Calculated properties

Ca₃Au₂Al₄ [C2/m] by r²SCAN → Au 5d orbital occupancy per atom 9.6, gold 5d band centre (filled states only, Fermi level at zero) -5.25 eV, Al 3p orbital occupancy per atom 2.7, aluminum 3p band centre (filled states only, Fermi level at zero) -2.25 eV
CsRbZrTe₃ [C2/c] by r2SCAN+rVV10 → Cs 5p orbital occupancy per atom 6.0, band center ε_5p − E_VBM of occupied Cs states -8.77 eV, Rb 4p orbital occupancy per atom 6.0, band center ε_4p − E_VBM of occupied Rb states -11.32 eV, Zr 4d orbital occupancy per atom 2.8, Te 5s orbital occupancy per atom 1.8
C₁₅H₈OCl₄ [P1] by r2SCAN+rVV10 → C 2p orbital occupancy per atom 2.7, band center ε_2p − E_VBM of occupied C states -5.02 eV, H 1s orbital occupancy per atom 0.7, band center ε_1s − E_VBM of occupied H states -5.83 eV, O 2p orbital occupancy per atom 4.6, band center ε_2p − E_VBM of occupied O states -3.23 eV
YMgPdGa [F-43m] by r²SCAN → Y 4d orbital occupancy per atom 2.4, yttrium 4d band centre (filled states only, Fermi level at zero) -2.18 eV, Pd 4d orbital occupancy per atom 9.4, palladium 4d band centre (filled states only, Fermi level at zero) -2.95 eV, Ga 4s orbital occupancy per atom 1.3, gallium 4s band centre (filled states only, Fermi level at zero) -6.23 eV
Y₄IrTe [Pnma] by r²SCAN → Y 4d orbital occupancy per atom 2.1, yttrium 4d band centre (filled states only, Fermi level at zero) -1.90 eV, Ir 5d orbital occupancy per atom 8.1, iridium 5d band centre (filled states only, Fermi level at zero) -2.80 eV, Te 5s orbital occupancy per atom 1.6, tellurium 5s band centre (filled states only, Fermi level at zero) -12.47 eV
CeCu₄Al [Cmmm] by r²SCAN → Al 3p orbital occupancy per atom 2.6, aluminum 3p band centre (filled states only, Fermi level at zero) -2.97 eV
CdGeAsP [I212121] by r²SCAN → Cd 4d orbital occupancy per atom 10, band center ε_4d − E_VBM of occupied Cd states -8.55 eV, Ge 4s orbital occupancy per atom 1.3, band center ε_4s − E_VBM of occupied Ge states -9.76 eV, Ge 4p orbital occupancy per atom 2.4, As 4s orbital occupancy per atom 1.7
NbO(N2H6)F5·H2O [Pnma] by r2SCAN+rVV10 → O 2p orbital occupancy per atom 4.9, band center ε_2p − E_VBM of occupied O states -1.55 eV, F 2p orbital occupancy per atom 5.6, band center ε_2p − E_VBM of occupied F states -2.05 eV
C2H4N8O2Zn [C2/c] by r2SCAN+rVV10 → N 2p orbital occupancy per atom 3.4, band center ε_2p − E_VBM of occupied N states -3.71 eV, H 1s orbital occupancy per atom 0.4, band center ε_1s − E_VBM of occupied H states -6.64 eV
Ce₄IrBr₅ [C2/m] by r2SCAN+U → Br 4p orbital occupancy per atom 5.4, bromine 4p band centre (filled states only, Fermi level at zero) -5.44 eV
KMgBi [P4/nmm] by r2SCAN+rVV10 → K 3p orbital occupancy per atom 6.0, band center ε_3p − E_VBM of occupied K states -14.78 eV, Bi 6s orbital occupancy per atom 1.8, band center ε_6s − E_VBM of occupied Bi states -10.12 eV, Bi 6p orbital occupancy per atom 4.8, band center ε_6p − E_VBM of occupied Bi states -1.53 eV
Sn₄SF₆ [Cmc2₁] by r2SCAN+rVV10 → F 2p orbital occupancy per atom 5.6, band center ε_2p − E_VBM of occupied F states -5.13 eV
CdZrCl6 [P-31m] by r2SCAN+rVV10 → Cd 4d orbital occupancy per atom 10, band center ε_4d − E_VBM of occupied Cd states -6.75 eV, Zr 4d orbital occupancy per atom 2.4, Cl 3p orbital occupancy per atom 5.4, band center ε_3p − E_VBM of occupied Cl states -1.47 eV
CeScGe [I4/mmm] by r²SCAN → Ce 5d orbital occupancy per atom 2.2, cerium 5d band centre (filled states only, Fermi level at zero) -1.66 eV, Ce 4f orbital occupancy per atom 1.1, cerium 4f band centre (filled states only, Fermi level at zero) -0.35 eV, Sc 3d orbital occupancy per atom 1.7, scandium 3d band centre (filled states only, Fermi level at zero) -1.56 eV
Sr₂VO₄Cl [Pbcm] by r²SCAN → V 3d orbital occupancy per atom 3.0, band center ε_3d − E_VBM of occupied V states -2.77 eV, O 2p orbital occupancy per atom 5.0, band center ε_2p − E_VBM of occupied O states -1.68 eV, Cl 3p orbital occupancy per atom 5.8, band center ε_3p − E_VBM of occupied Cl states -1.01 eV
Co3PtN [Pm-3m] by r²SCAN → Co 3d orbital occupancy per atom 7.6, cobalt 3d band centre (filled states only, Fermi level at zero) -2.78 eV, Pt 5d orbital occupancy per atom 9.2, platinum 5d band centre (filled states only, Fermi level at zero) -3.23 eV, N 2p orbital occupancy per atom 4.3, nitrogen 2p band centre (filled states only, Fermi level at zero) -6.88 eV
Eu₃SbO₇ [Cmcm] by r²SCAN → Sb 5p orbital occupancy per atom 1.1, band center ε_5p − E_VBM of occupied Sb states -5.20 eV, O 2p orbital occupancy per atom 4.9, band center ε_2p − E_VBM of occupied O states -2.79 eV
NpI2Cl3 [Imm2] by r2SCAN+rVV10 → Np 6d orbital occupancy per atom 2.4, Np 5f orbital occupancy per atom 3.9, band center ε_5f − E_VBM of occupied Np states -1.34 eV, I 5p orbital occupancy per atom 5.0, band center ε_5p − E_VBM of occupied I states -1.25 eV, Cl 3p orbital occupancy per atom 5.2
Y₂InB₂ [Cmmm] by r²SCAN → B 2p orbital occupancy per atom 2.5, boron 2p band centre (filled states only, Fermi level at zero) -3.50 eV
Th₆PdSb₂ [P-62m] by r2SCAN+rVV10 → Sb 5s orbital occupancy per atom 1.4, antimony 5s band centre (filled states only, Fermi level at zero) -9.65 eV, Sb 5p orbital occupancy per atom 3.3, antimony 5p band centre (filled states only, Fermi level at zero) -3.07 eV
Ta2NiIr [I4/mmm] by r²SCAN → Ta 5d orbital occupancy per atom 4.0, tantalum 5d band centre (filled states only, Fermi level at zero) -2.83 eV, Ni 3d orbital occupancy per atom 8.8, nickel 3d band centre (filled states only, Fermi level at zero) -2.22 eV, Ir 5d orbital occupancy per atom 7.9, iridium 5d band centre (filled states only, Fermi level at zero) -3.74 eV
C₁₃H₁₃N₅S [P-1] by r2SCAN+rVV10 → S 3p orbital occupancy per atom 4.4, band center ε_3p − E_VBM of occupied S states -1.44 eV
Li₂PbCl₄ [I-42d] by r²SCAN → Pb 6s orbital occupancy per atom 2.0, band center ε_6s − E_VBM of occupied Pb states -5.75 eV, Pb 6p orbital occupancy per atom 1.2, Cl 3p orbital occupancy per atom 5.6, band center ε_3p − E_VBM of occupied Cl states -1.56 eV
La2RhZn3Ge4 [P-4m2] by r²SCAN → Zn 3d orbital occupancy per atom 9.9, zinc 3d band centre (filled states only, Fermi level at zero) -7.92 eV, Ge 4s orbital occupancy per atom 1.5, germanium 4s band centre (filled states only, Fermi level at zero) -8.83 eV, Ge 4p orbital occupancy per atom 3.2, germanium 4p band centre (filled states only, Fermi level at zero) -3.24 eV